compound	symmetry	system	theory	remark	calculated bandgap energy [eV]
GaNZr2	R3m, rhombohedral	(11-20) facet, film thickness 9.7 Å	DFT-LDA	-	0.0
HfO8SiSn2	Immm, orthorhombic	-	HSE	-	3.9
Al2Mg2S2Se3	P-3m1, trigonal	-	HSE06+D3	-	2.4
UOSe	P4/nmm	(100) surface, 3.8 Å film	MS0	doubtful	0.0
S2Se2Sn3TaTe4	Pm, monoclinic	-	r2SCAN+rVV10	-	0.0
HfZr2Pt2Se10	C2/m	-	HSE06+D3	-	1.0
IrNbSr	P4/nmm, tetragonal	(1 0 0) facet, film thickness 4.5 Å	MS-PBEl	-	0.0
Al4CoGd2Ge2	I4/mmm, tetragonal	-	HSE	-	0.0
Se8Sn3Zr	P2/m, monoclinic	free-standing 2D crystal, number of layers: 1	r2SCAN+D3(BJ)-ATM	-	0.5
AuClTe2	P1, triclinic	-	rVV10	-	0.0
PdAgO2	C2/m	(100) surface, 5.7 Å film	WC	-	0.3
Ta2W	-	slab cut parallel to the (001) plane, about 10 Å thick, with vanadium in place of the outermost tantalum	r²SCAN	-	0.0